Computed values

rev-vdW-DF2 run on the reaction RuOF* → RuO* + F* on Ru(0001) precovered with 5.9 N per nm², 1.02 nm² cell (remark: the barrier may be too high, as the path starts above the reactants' lowest state) finished: length of the breaking Ru-F bond in the transition state = 2.60 Å, modulus of the imaginary harmonic frequency of the transition structure on a rigid slab = 24 cm^-1, q_Bader(ads) at the TS = -0.55 e, E_ZPE(TS) − E_ZPE(IS) = -0.01 eV